crystal  functional  remark  result
a single Mo adatom on two layers of pseudomorphic Ru on Pt(111)  transition-state theory on RPBE with r2SCAN+rVV10's prefactor  not checked against measurements; the added element's arrangement is assumed  rate per path of hopping in the easiest direction (25 °C) 510 s⁻¹; rate per path of hopping in the easiest direction (100 °C) 48000 s⁻¹; rate per path of hopping in the easiest direction (250 °C) 8.8e+06 s⁻¹; rate per path of hopping in the easiest direction (400 °C) 1.6e+08 s⁻¹
a single Co adatom on Si(100)-(2×1), with one H on each dimer atom  transition-state theory on HSE06//r2SCAN+rVV10 with r2SCAN+rVV10's prefactor  the same calculation in r2SCAN+rVV10 missed its lab check on barriers; it lies within the top layers, so is no ordinary adatom; the saddle lies beneath the surface  rate per path of hopping in the easiest direction (25 °C) 390 s⁻¹; rate per path of hopping in the easiest direction (100 °C) 44000 s⁻¹; rate per path of hopping in the easiest direction (250 °C) 9.9e+06 s⁻¹; rate per path of hopping in the easiest direction (400 °C) 2e+08 s⁻¹
one adsorbed Hf atom on an Rh(111) substrate  transition-state theory on PBEsol  the same calculation in r2SCAN+rVV10 missed its lab check on barriers  rate per path of hopping in the easiest direction (25 °C) 6e+06 s⁻¹; rate per path of hopping in the easiest direction (100 °C) 7.6e+07 s⁻¹; rate per path of hopping in the easiest direction (250 °C) 1.4e+09 s⁻¹; rate per path of hopping in the easiest direction (400 °C) 6.8e+09 s⁻¹
a single Ag adatom on Ta(110) under 1.5% of biaxial tension  transition-state theory on RPBE with r2SCAN+rVV10's prefactor  not checked against measurements  rate per path of hopping in the easiest direction (25 °C) 8.6e+07 s⁻¹; rate per path of hopping in the easiest direction (100 °C) 5.6e+08 s⁻¹; rate per path of hopping in the easiest direction (250 °C) 4.8e+09 s⁻¹; rate per path of hopping in the easiest direction (400 °C) 1.6e+10 s⁻¹
individual Al adatom on Cu(100) at +1.5% (tensile) in-plane biaxial strain  transition-state theory on r2SCAN+rVV10  not checked against measurements  rate per path of hopping in the easiest direction (25 °C) 1500 s⁻¹; rate per path of hopping in the easiest direction (100 °C) 130000 s⁻¹; rate per path of hopping in the easiest direction (250 °C) 2.1e+07 s⁻¹; rate per path of hopping in the easiest direction (400 °C) 3.5e+08 s⁻¹
one adsorbed Sn atom on an Ir(100) substrate  transition-state theory on r2SCAN+rVV10  this method missed its lab check on barriers  rate per path of hopping in the easiest direction (25 °C) 0.90 s⁻¹; rate per path of hopping in the easiest direction (100 °C) 290 s⁻¹; rate per path of hopping in the easiest direction (250 °C) 200000 s⁻¹; rate per path of hopping in the easiest direction (400 °C) 7.8e+06 s⁻¹
one adsorbed Rh atom on an Ag(111) substrate  transition-state theory on r2SCAN+rVV10  this method missed its lab check on barriers; only a scale, as the barrier is under 3 kT  rate per path of hopping in the easiest direction (25 °C) 3.7e+11 s⁻¹; rate per path of hopping in the easiest direction (100 °C) 5.1e+11 s⁻¹; rate per path of hopping in the easiest direction (250 °C) 7.4e+11 s⁻¹; rate per path of hopping in the easiest direction (400 °C) 9.1e+11 s⁻¹
a single Ag adatom on Au(111) under 1.5% of biaxial compression  transition-state theory on r2SCAN+rVV10  not checked against measurements; only a scale, as the barrier is under 3 kT  rate per path of hopping in the easiest direction (25 °C) 9e+10 s⁻¹; rate per path of hopping in the easiest direction (100 °C) 1.6e+11 s⁻¹; rate per path of hopping in the easiest direction (250 °C) 3e+11 s⁻¹; rate per path of hopping in the easiest direction (400 °C) 4.3e+11 s⁻¹
Ta₁/h-BN monolayer (single adatom)  transition-state theory on rev-vdW-DF2 with r2SCAN+rVV10's prefactor  the same calculation in r2SCAN+rVV10 missed its lab check on barriers; a closer site of lower spin may have been missed; functionals disagree on its spin; only a scale, as the barrier is under 3 kT  rate per path of hopping in the easiest direction (100 °C) 3.3e+10 s⁻¹; rate per path of hopping in the easiest direction (250 °C) 7.2e+10 s⁻¹; rate per path of hopping in the easiest direction (400 °C) 1.1e+11 s⁻¹
a single Cr adatom on Al(110)  transition-state theory on r2SCAN+rVV10  this method missed its lab check on barriers; the adatom is metastable, as it's lower once it enters or rearranges the surface  rate per path of hopping in the easiest direction (25 °C) 13000 s⁻¹; rate per path of hopping in the easiest direction (100 °C) 630000 s⁻¹; rate per path of hopping in the easiest direction (250 °C) 5.3e+07 s⁻¹; rate per path of hopping in the easiest direction (400 °C) 6.2e+08 s⁻¹
one adsorbed F atom on an Ni(100) substrate  transition-state theory on RPBE  the same calculation in r2SCAN+rVV10 missed its lab check on barriers  rate per path of hopping in the easiest direction (25 °C) 1.9e+10 s⁻¹; rate per path of hopping in the easiest direction (100 °C) 5.9e+10 s⁻¹; rate per path of hopping in the easiest direction (250 °C) 2.2e+11 s⁻¹
Nb monomer on bare NiAl(110)  transition-state theory on RPBE with r2SCAN+rVV10's prefactor  the same calculation in r2SCAN+rVV10 missed its lab check on barriers  rate per path of hopping in the easiest direction (25 °C) 6200 s⁻¹; rate per path of hopping in the easiest direction (100 °C) 470000 s⁻¹; rate per path of hopping in the easiest direction (250 °C) 6.6e+07 s⁻¹; rate per path of hopping in the easiest direction (400 °C) 1e+09 s⁻¹